- C-type O3Y2, oxygen–yttrium divacancy, charge -2, spin 1/2, on the Y site with 6 O at a mean 2.28 Å, about C1 symmetry, nucleus: Y with 5 O at 2.22 to 2.30 Å, 4.2 Å from the atom with the most spin: r²SCAN on HSE06 geometries (remark: hardly checked against measurements for such a metal; the orbital term is left out, and may be large; the isotropic part lacks core polarization) isotropic hyperfine constant a of yttrium-89 -90.4 MHz, Y-89 axial HFCC b (A∥ = a_iso + 2b) -7.71 MHz